We ran DFT-HSE06 on hydrogen interstitial (H_i) in amorphous InGaZnO4 (168-atom sample no. 1, Fermi level at the conduction band minimum, against ½H2) (remark: a learned potential made the glass; the activation energy is too high, to judge by measurements) and found that its lowest formation energy plus long-range migration barrier (charge +1) is 0.31 eV.
We ran HSE06 ΔSCF on r2SCAN+rVV10 geometries on a surface O atom (bonded to Hf, and to Ga of the adsorbate; 0.1 Å above the adsorbate-free surface's top heavy atom) beside the adsorbed product of the step O-H* + O-Ga(OH)2* → (O)2Ga(OH)* + H2O (earlier: GaMe3 binds at O-H and loses Me as CH4, then H2O replaces the grafted group's Me with OH, releasing CH4 (twice)) on hydroxyl-covered monoclinic HfO2(-111) with OH densities of 2.3 nm⁻² (terminal) and 2.3 nm⁻² (bridging) (coverage 0.76 per nm²) (remark: its lab check passed, but had no case like this; the product may have lower forms) and found that its core-level O 1s binding energy (from the vacuum level of the adsorbate-free surface, calibrated to one measured line) is 534.93 eV and its core-level O 1s binding-energy shift (relative to the substrate's own line) is -0.27 eV.
When a Zn atom (bonded to 4 O; 3.10 Å from the defect) at interstitial H (charge +1; as a hydroxyl; nearest metals Ga at 2.4 Å, Ga at 2.5 Å, Zn at 2.8 Å, Zn at 2.8 Å and Ga at 3.0 Å) in gallium zinc oxide (amorphous, 1 Ga per 1 Zn) is calculated with DFT-r2SCAN (remark: such values missed their lab check; a learned potential made the glass), the quadrupole coupling C_Q of ⁶⁷Zn is 5.8 MHz and the field-gradient asymmetry η is 0.50.
We ran B3LYP-D4/C-PCM with no outer waters on [Fe(C6H12NO4)(H2O)2]²⁺ dissolved in water (distorted octahedral, sextet, ligand bound by 2 alcohol OH, 1 amine N and 1 carboxyl O, protonated at coordinated alcohol O ×2; ligand, in any protonation state: bicinate) and found that its bond length from Fe to the ligand's carboxyl O is 1.930 Å, its bond length from Fe to the ligand's alcohol OH is 2.072 Å, its bond length from Fe to the ligand's amine N is 2.204 Å, its shortest bond length from Fe to water is 2.040 Å and its longest bond length from Fe to water is 2.069 Å.
We ran DFT-HSE06 on a near-interface V_O–H complex for SiO2 on polar-face 4H-SiC (0.7 Å into the amorphous SiO2 from interface 2, the C face, (000-1), of 4H-SiC against SiO2) (remark: one site in one model; this method missed its lab check) and found that its transition level above valence band of 4H-SiC (+1/0) is 1.44 eV and its transition level above valence band of 4H-SiC (0/-1) is 2.71 eV.
When scission of the Sn-O bond of Sn(CH3)2(OH)-OSn(OH)2CH3 by HF2⁻ in aqueous medium, with Sn(CH3)2(OH)-OSn(OH)2CH3 a cluster model of a tin-oxo resist (3 further explicit waters, etchant at 1 mol/L, a path on which the metal first binds the new group) is calculated with ωB97M-V/SMD//B3LYP-D4 (remark: this method missed its lab check; includes the metal's uptake of water; the metal may hold too few waters; forms with a further bridge, which can be much lower, were left out), the Gibbs energy of the reactant complex relative to the separated reactants (25 °C) is 5.2 kJ/mol, the Gibbs energy of the first transition state relative to the separated reactants (Sn-F forms and H transfer, 25 °C) is 12.0 kJ/mol, the Gibbs energy of the first intermediate relative to the separated reactants (with the bond whole and a new group other than water on the metal, 25 °C) is -21.8 kJ/mol, the Gibbs energy of the second intermediate relative to the separated reactants (with the bond whole and a new group other than water on the metal, 25 °C) is -44.2 kJ/mol, the Gibbs energy of the third transition state relative to the separated reactants (2 H transfers, 25 °C) is -0.9 kJ/mol and the Gibbs energy of the third intermediate relative to the separated reactants (with the bond whole and a new group other than water on the metal, 25 °C) is -45.7 kJ/mol.
We ran r2SCAN ΔSCF on an O atom (neighbours Zn at 2.03 Å (which has 4 O), In at 2.15 Å (6 O), In at 2.15 Å (6 O), In at 2.39 Å (6 O)) in amorphous In-Zn oxide (In:Zn = 5:1) (defect-free, quenched sample 4) (remark: not checked against measurements; a learned potential made the glass) and found that its core-level O 1s binding-energy shift (relative to its element's mean in the defect-free film) is -0.19 eV.
We ran r2SCAN+rVV10 on the etch step (*N)SiF3 + HF(g) → *NH + SiF4(g) (HF breaking the last Si-N back bond, with a neighbouring group of the surface as the proton's relay; once the site has reacted with 2 HF) on Si3N4 (amorphous, surface NH2: 4.3 nm⁻², surface NH: 4.3 nm⁻²) (at the Si that starts bonded to F at 1.57, F at 1.58, F at 1.59 and N at 1.68 Å, whose 1.68 Å bond breaks, 1.16 nm² cell) (remark: its edge-sharing tetrahedra may be unusually reactive; one patch of a glass that a learned potential made; one site of one small amorphous model; the reference surface relaxed to a lower form; the surface is metastable, as it has a lower form) and found that its zero-point correction to the reaction energy (from the separated reactants to the separated products) is 0.08 eV.
We ran optB88-vdW on rev-vdW-DF2 geometries on an ordered monolayer of the amine C8H19N (R-NH2 → RNH2*, R = octyl) on bare tetragonal SrTiO3(001), TiO2-ended (3.3 molecules per nm², 1 per cell) (remark: not checked against measurements) and found that its reaction energy per molecule (from the uncoated surface and the gas, negative if favourable) is -2.08 eV.
We ran r2SCAN+rVV10 on a polar orthorhombic Hf0.5Zr0.5O2(111) thin film (space group Pca2_1) with platinum (111) top and bottom electrodes shorted together (6 cation planes thick, ordered alloy, fcc Pt strained to fit the film, abrupt single-domain model, polarization counted from cubic fluorite, with 1/2 O removed for each outermost cation at its top interface, polarized away from the top interface, at the interface that the polarization points away from) (remark: not checked against measurements) and found that its areal density of contacts from the film's O to the electrode's Pt is 2.2 per nm², its shortest length of contacts from the film's O to the electrode's Pt is 2.18 Å, its mean length of contacts from the film's O to the electrode's Pt is 2.18 Å, its areal density of contacts from the film's Hf to the electrode's Pt is 15.5 per nm², its shortest length of contacts from the film's Hf to the electrode's Pt is 2.77 Å and its mean length of contacts from the film's Hf to the electrode's Pt is 3.11 Å.
When Sn-site Tc (TcSn) in rutile SnO2 (charge +1, spin 1, about C2h symmetry, nucleus: O with 1 Tc at 1.95 Å and 2 Sn at 2.14 Å, 1.95 Å from the atom with the most spin, mean of 2 alike) is calculated with r2SCAN on HSE06 geometries (remark: in a test radical the isotropic part was over 25% off the all-electron value), the isotropic ¹⁷O hyperfine coupling a is 0.97 MHz and the axial ¹⁷O hyperfine coupling b (A∥ = a + 2b) is -3.15 MHz.
When one impact of a neutral 15 eV Ar atom on tungsten (110) after deposition of 14.2 O per nm² onto the bare surface (incident along the normal, aimed at a point 0.1 Å from the highest atom, which is O, on a line that passes 0.11 Å from O 1.2 Å above the top and 1.60 Å from W at the top, slab at 0 K, depths below the host's highest atom, negative above it) is calculated with r2SCAN molecular dynamics (remark: one trajectory, not a mean), the depth of the projectile (at 91.1 fs) is -2.79 Å, the depth of the projectile (at 105.8 fs) is -3.42 Å and the depth of the projectile (at 120.4 fs) is -4.05 Å.
When a ferroelectric Pca2_1 Hf0.5Zr0.5O2(001) film sandwiched between Ti-terminated TiN(111) electrodes under short-circuit conditions (8 cation planes thick, ordered alloy, rock-salt TiN strained to fit the film, single domain, polarization counted from cubic fluorite, with Ga in place of all the outermost cations and 1/2 O removed for each outermost cation at its top interface, at the bottom electrode) is calculated with LDA on r2SCAN+rVV10 geometries (remark: the same calculation in r2SCAN+rVV10 missed its lab check; an interface reacted; includes any change in the interface's bonding), the change in the electron barrier on polarization switching (pointing away from the electrode minus toward it) is 0.55 eV.
When Mo at the coincidence-lattice interface between Rh(111) and Si-terminated 3C-SiC(111) (one solute atom per 0.75 nm², matched at 4:3 surface cells, rotated by 30°, SiC strained by 0.7% and 0.7%) is calculated with DFT-r2SCAN (remark: not checked against measurements; an idealized interface, with no sites tried inside the SiC; the conductor would break within itself first; includes a transfer of charge that parted faces wouldn't have), the free-surface segregation energy from a substitutional site in bulk Rh (negative if bound) (solute on the SiC fracture surface) is 2.29 eV.
We ran ωB97M-V//ωB97X-D3(BJ) on the reactant complex of the gas-phase protolysis Mo((CH3)3CN)2(N(CH3)2)2 + CH3CH(CH3)OH → Mo(CH3CH(CH3)O)((CH3)3CN)2(N(CH3)2) + HN(CH3)2 (singlet) (remark: not checked against measurements) and found that its enthalpy at 298 K relative to the separated reactants is -33.8 kJ/mol.
When cubic Al1 Co1 [Pm-3m] (in tension along [221], other stresses relaxed) is calculated with DFT-r2SCAN (remark: run without spin, though a magnetic state lies lower at the highest stress), the strain energy (at 1% tensile strain) is 1.2 meV/atom, the strain energy (at 2.5% tensile strain) is 7.5 meV/atom, the strain energy (at 5% tensile strain) is 28.4 meV/atom, the strain energy (at 7.5% tensile strain) is 60.2 meV/atom, the strain energy (at 10% tensile strain) is 100.2 meV/atom and the strain energy (at 12.5% tensile strain) is 146.5 meV/atom.
We ran DD-r2SCAN on Si-site Co (CoSi) in zinc-blende SiC (net spin 3 μB at charge 0 and 4 μB at charge -1, in a metastable form at charge 0) (remark: the spin is unsure) and found that its mass-weighted displacement ΔQ between the charge states (0/-1) is 0.80 amu^½ Å and its largest displacement of an atom between the charge states (0/-1) is 0.07 Å.
When a Ga atom (bonded to 4 O; 3.04 Å from the defect) at an O vacancy holding one H (charge -1; as H on metal; the missing O was bonded to 1 In and 3 Ga; nearest metals In at 1.5 Å, Ga at 1.7 Å, Ga at 2.1 Å, Ga at 2.7 Å and Ga at 3.0 Å) in amorphous In-Ga oxide (In:Ga = 1:1) is calculated with LAK on r2SCAN geometries (remark: such values missed their lab check; a learned potential made the glass; metals trap two of the electrons, and in HSE06 such forms are almost never as stable as charge +1; includes a lasting rearrangement of the glass), the quadrupole coupling C_Q of ⁷¹Ga is 14.5 MHz.
We ran r2SCAN-D4//ωB97X-D3(BJ) on the gas-phase silylation Cu(dmap)2 + SiHCl3 → Cu(SiCl3)(dmap) + Hdmap (Hdmap: 1-dimethylamino-2-propanol, dmap: 1-dimethylamino-2-propoxide) (remark: not checked against measurements) and found that its transition-state enthalpy at 298 K (relative to the separated reactants, doublet path, step 2 of 2) is 28.8 kJ/mol.
We ran DFT-HSE06 on Ga vacancy near the interface of coherently strained Al0.25Ga0.75N on GaN(0001) (6.2 Å into the GaN from interface 1, the Ga face, (0001), of GaN against Al0.25Ga0.75N, at a site bonded to 4 N) (remark: one site in one model; the defect moves or rebonds away from this site; this method missed its lab check) and found that its transition level above valence band of Al0.25Ga0.75N (+3/0) is 1.13 eV and its transition level below conduction band of Al0.25Ga0.75N (+3/0) is 2.59 eV.
We ran DFT-HSE06 on a Cu–Ga defect pair (Cu_i–Ga_Si) in low quartz (SiO2) (charge +1, spin 1/2, about C1 symmetry, nucleus: O with 2 Si at 1.68 Å and 1 Cu at 1.93 Å, 1.93 Å from the atom with the most spin) and found that its principal ¹⁷O hyperfine value (smallest in size) is -18.0 MHz, its principal ¹⁷O hyperfine value (middle in size) is -18.2 MHz, its principal ¹⁷O hyperfine value (largest in size) is -38.7 MHz and its core-polarization part of the isotropic ¹⁷O hyperfine coupling is 4.44 MHz.
When the gas-phase dissociation SeMe(NiPr2) → SeMe + NiPr2 is calculated with B2GP-PLYP-D3(BJ)//ωB97X-D3(BJ) (remark: not checked against measurements), the bond dissociation energy at 0 K is 1.97 eV.
When Zr-site La (LaZr) in tetragonal O4 Si1 Zr1 [I4_1/amd] (net spin 1 μB at charge 0 and 0 μB at charge -1) is calculated with DFT-HSE06 (remark: depends on the cell's size), the transition level above valence band (0/-1) is 0.50 eV and the transition level below conduction band (0/-1) is 5.96 eV.
When the cleavage of the Si–Si bond in the Si cluster model SiF3-SiH(SiH3)2 by aqueous F⁻ (3 further explicit waters, etchant at 1 mol/L, associative path) is calculated with LC-ωPBE-D3(BJ)/SMD//B3LYP-D4 (remark: this method missed its lab check; no saddle was found, so a constrained structure stands in for it), the Gibbs energy of the first transition state relative to the separated reactants (Si-F forms, 25 °C) is 33.4 kJ/mol.
When a cluster of 4 In atoms on pristine, unpassivated wurtzite ZnO(10-10) (unreacted with the surface) is calculated with HSE06+D3(BJ)//r2SCAN+rVV10 (remark: the same calculation in r2SCAN+rVV10 missed its lab check), the energy of the heaped or upright form less the flat-lying form is 0.91 eV.
We ran rev-vdW-DF2//r2SCAN+rVV10 on the reaction Ga(NMe2)* + F* + HNMe2(g) → Ga(NMe2)2* + HF(g) at a top Ga atom (originally bonded to 3 N and 3 F) on (0001) surface of GaN with an F : top-Ga ratio of 3 : 4 (1.40 nm² cell) (remark: not checked against measurements; a state may be metastable; the polar slab has an unscreened field) and found that its reaction energy of the ligand's uptake is 0.36 eV.
We ran HISS on a Fe–B defect pair (Fe_i–B_Si) in diamond cubic Si (net spin 4 μB at charge +1 and 3 μB at charge 0) (remark: such values missed their lab check) and found that its vertical emission energy if radiative (electron capture at charge +1) is 1.10 eV, its vertical photoionization energy (electron release from charge 0) is 1.31 eV, its vertical emission energy if radiative (hole capture at charge 0) is 0.11 eV and its vertical photoionization energy (hole release from charge +1) is 0.32 eV.
When subsurface interstitial H under the Al/Ru-terminated RuAl(110) surface (1.3 H atoms/nm², most stable site up to 2.15 Å deep) is calculated with rev-vdW-DF2, the height of H above the clean surface's top atoms is -0.33 Å, the distance from H to the nearest Ru is 1.74 Å, the distance from H to the nearest Al is 1.82 Å and the Bader charge of H is -0.59 e.
We ran optB88-vdW//rev-vdW-DF2 on the reaction Hf(N(CH3)2)3Cp(NH)* → Hf(N(CH3)2)3(Cp)* + NH* on Hf/N-terminated HfN(100) (remark: the same calculation in rev-vdW-DF2 missed its lab check; a much lower path may exist) and found that its activation barrier from the adsorbed reactant is 3.21 eV.
We ran r2SCAN+rVV10 on rev-vdW-DF2 geometries on an ordered monolayer of the thiol C6HF5S (R-SH → RS* + ½ H2, R = pentafluorophenyl) on bare Mo(110) (3.58 molecules per nm², 2 per cell) (remark: this kind of calculation missed its lab check; such changes were mostly too negative) and found that its change in work function on coating is 0.11 eV.
When polar o-HfO2 co-doped on the cation sublattice with La (6.25%) and Nb (6.25%) ((001) film at -2% biaxial strain, one quasi-random Hf28La2Nb2O64 cell, uniform polarization reversal with oxygen crossing the cation planes, through Pbcm) is calculated with DFT-r2SCAN (remark: the same calculation in r2SCAN+rVV10 missed its lab check; real films switch at far lower fields), the intrinsic coercive field from the path's steepest slope (forward) is 17.7 MV/cm and the intrinsic coercive field from the path's steepest slope (backward) is 15.8 MV/cm.
When MoBr4* + SiI3* → MoBr3* + SiBrI3* on the Si-terminated hexagonal MoSi2(10-11) surface is calculated with rev-vdW-DF2 (remark: this method puts whole depositions too far uphill; the surface itself rearranges; an adsorbate has partly split), the reaction energy (each species adsorbed separately) is 1.06 eV.